Computed values

| Crystal | Space group | Case | Theory | Remark | Result | measured |
|---|---|---|---|---|---|---|
| tetragonal Sr2CuO2Cl2 (strontium copper oxychloride) | I4/mmm, no. 139 | - | HSE06 | in its own antiferromagnetic order | total magnetic moment per atom 0.0 μB/atom | - |
| triclinic thallium antimony sulfide | - | structure relaxed with r2SCAN+rVV10 | LC-ωPBE | - | calculated bandgap 6.1 eV | band gap = 1.67 eV (direct) |